Computed values

Calculations on Bi substituting for Se in Ta2CrS5Se (space group Cm) (1 in 4) with r²SCAN (remark: doubtful: the average over energy may be far from the value at the Fermi level itself, and can even change the other way) yield a spin polarisation near the Fermi level of -69.22 %.
With HSE, we obtain for the (100) surface of MnAu3 (space group I4/mmm) (6.0 Å film) (remark: doubtful) a spin polarisation near the Fermi level of -5.48 %.